Simulation summary

* HfZrTaSi6 in P2, Pb substituting for Ta, 1 in 4: HISS N(E) within ~0.4 eV of EF 0.242 states/eV per atom
* Ni2AlP in P21/c, (010) surface, 8.2 Å film: HISS N(E) within ~0.2 eV of EF 0.250 states/eV per atom
* monoclinic Hf₃TiC₂N₂ in C2/m, neutral V_Hf (site 3 of 4), 48-atom cell, from the pure elements: HSE06 (remark: doubtful: it includes the strain energy of another functional's geometry) formation enthalpy 2.58 eV
* tetragonal yttrium tantalate (110) surface in I4₁md, 7.3 Å film: HSE06 CBM depth below vacuum 2.92 eV
* orthorhombic Fe₄CoNi₃B₄ in Amm2: MACE-MPA-0 (machine-learned potential) Voigt–Reuss–Hill shear modulus 120.2 GPa, Hill Young's modulus EH 307.2 GPa, maximum zone-centre phonon frequency ω_max of the modelled cell 501.8 cm⁻¹, excess enthalpy over a mechanical mixture of Amm2 Co₅Ni₃B₄ and Amm2 Fe₅Ni₃B₄ -5.627 meV/atom, isotropic Poisson ratio (VRH) 0.277, longitudinal sound speed in the polycrystalline material 7.071 km s⁻¹
* orthorhombic Ra₂AuO₃ (001) surface in Immm, 20.1 Å film: r2SCAN+SOC N(E) within ~0.2 eV of EF 0.070 states/eV per atom
* Nb₅Ni, film, in (010) orientation,, about 13 Å thick ({110} on the underlying cubic axes), with Ta for the outermost Nb: optB88-vdW N(E) within ~0.2 eV of EF 1.168 states/eV per atom
* tetragonal Mg₄Sc₅Au in P4/mmm, neutral V_Mg (8-fold site), 40-atom cell, from the pure elements: HSE06 (remark: doubtful: it includes the strain energy of another functional's geometry) formation enthalpy 1.98 eV
* Co3Ni2Ag in P-6m2, (11-20) surface, 5.1 Å film: HISS (remark: doubtful: the cells may be in different spin or electronic states, so their differences needn't come from the stated change) N(E) within ~0.2 eV of EF 0.208 states/eV per atom, spin polarization near the Fermi level 8.95 %, largest local spin magnetic moment μ_spin 2.027 Bohr magnetons
* Sn₂HfF₈, Pb_Sn in a sheet, 1 in 8: BLYP (remark: doubtful: it includes the strain energy of another functional's geometry) ΔE_sub -0.20 eV
* MoRuNi in P21/m, (010) surface, 8.4 Å film: PBEsol vacuum work function 4.93 eV
* orthorhombic Cu₂BSe₃ (100) surface in Cmc2₁, 11.0 Å film: BEEF-vdW (remark: doubtful: it includes the strain energy of another functional's geometry) surface energy per unit area 0.30 J/m^2
* trigonal Cs₂SiH₆ (112̄0) surface in P3̄m1, 8.6 Å film: HISS+SOC (remark: doubtful: it includes the strain energy of another functional's geometry) surface energy per unit area 0.31 J/m^2
* ZnGaNO in Pca21, As substituting for N, 1 in 8: PET-OMat-S (machine-learned potential) ΔE_sub 2.18 eV
* tetragonal ordered Sr₀.₈Ca₀.₂Te (110) surface in I4/mmm, 6.6 Å film: HSE06 ⟨dNN⟩ 3.246 Å, z_max − z_min of the slab's atomic positions 3.532 Å, closest atom–atom distance 3.112 Å
* rhombohedral Al₄Zr₂C₅ in R3̄m, Hg_Al (site 1 of 2), 8.33% Hg: PBEsol N(E) within ~0.4 eV of EF 0.221 states/eV per atom
* wurtzite-stannite Cu2ZnGeS4 in Pmn21: HSE06 calculated maximum gap around the Fermi energy 1.818 eV, calculated highest occupied to lowest unoccupied eigenvalue gap 1.818 eV [experiment: band gap 2.07 eV (wurtz-stannite, indirect, E parallel to a, extrapolated to 0 K, polarised optical absorption)]
* L12 NbRh₃ (311) surface, 4.6 Å film: r2SCAN vacuum work function 4.37 eV
* triclinic Mg₄ZnCd₃S₈ in P1: r2SCAN reciprocal of the direction-averaged inverse hole effective mass 0.594 m0, excess enthalpy over a mechanical mixture of Cm MgCdS₂ and Cm MgZnS₂ 2.285 meV/atom
* monoclinic ordered PdGe₀.₂₅Si₀.₇₅ in Pm, Zn_Si (site 3 of 3), 1 in 12: r2SCAN+rVV10 ΔE_sub -0.34 eV
* orthorhombic Zr₂WMoS₈ in Pmm2: GFN1-xTB (tight binding) (remark: doubtful: it relaxed to a cell whose proportions differ from the given one's by over 8%) N(E) within ~0.4 eV of EF 0.564 states/eV per atom
* tetragonal CoPtNi₂Al₄ in I4/mmm, neutral Pt_Ni, 32-atom cell: r2SCAN N(E) within ~0.4 eV of EF 0.332 states/eV per atom, spin polarization near the Fermi level -6.21 %, net spin magnetization integrated over the cell 6.215 Bohr magnetons, largest local spin magnetic moment μ_spin 1.363 Bohr magnetons
* tetragonal Cs₂MoOF₅ (100) surface in I4mm, 12.9 Å film: HSE06 net spin moment 0.11 μB/atom
* monoclinic Sr₃LaAg₂Zn₂ in Cm: PBEsol N(E) within ~0.4 eV of EF 0.861 states/eV per atom, excess enthalpy over a mechanical mixture of Amm2 Sr₂AgZn and Amm2 La₂AgZn 23.49 meV/atom
* orthorhombic ScCuAlSn in Pmmm: HSE06 calculated bandgap 0.00 eV
* Cd2Hg4Se3Te3 in Cm, neutral Se-on-Te antisite (next to 1 Cd and 3 Hg), 36-atom cell: HSE06 calculated maximum gap around the Fermi energy 0.236 eV, calculated highest occupied to lowest unoccupied eigenvalue gap 0.236 eV
* hexagonal Y₂CuAl₃ (101̄0) surface in P6₃/mmc, 4.8 Å film: r2SCAN+D3(BJ)-ATM vacuum work function 3.11 eV
* TiCoPtAl in R3m, Sc substituting for Ti, 1 in 8: HSE06 (remark: doubtful: it includes the strain energy of another functional's geometry) ΔE_sub 0.28 eV
* triclinic Ge₈SSe₂Te₅ in P1, neutral V_Te (site 3 of 5), 48-atom cell, from the pure elements: LDA (remark: doubtful: it includes the strain energy of another functional's geometry) formation enthalpy 2.57 eV
* orthorhombic Sc₆Zn₅Si in Cmmm: HISS N(E) within ~0.4 eV of EF 0.444 states/eV per atom
* orthorhombic GeSi₄C in Imm2, neutral V_C, 30-atom cell, from the pure elements: r2SCAN formation enthalpy 1.49 eV
* FrGaP in Immm: r2SCAN N(E) within ~0.4 eV of EF 0.200 states/eV per atom